* Ni2ZrSn (Fm-3m): r²SCAN calculated density 8.85 g/cm3, decomposition energy ΔE_d (compound minus competing phases) 76 meV per atom, crystal binding energy relative to isolated atoms 5.06 eV per atom, DOS(E_F) 0.51 per eV per atom [experiment: density 8.82 g/cm³ (MnCu2Al type (Heusler), X-ray density, X-ray powder diffraction)]
* Ba3NdInO6 (R-3c): HSE06 calculated density 6.29 g/cm3, decomposition energy ΔE_d (compound minus competing phases) 131 meV per atom
* rhombohedral ThW6S8 (thorium tungsten sulfide) (R-3), V(S)×: r²SCAN vacancy-induced Δμ_tot 0.00 μB
* monoclinic Be2Si2SbAs3 (C2), H(i): r2SCAN, against HSE06's band edges donor ionisation energy (E_C − E_D) 0.85 eV, acceptor ionization energy 0.55 eV, energy separation between the deepest defect level and the nearest band edge 0.55 eV, formation energy of H_i⁺ at the VBM 1.43 eV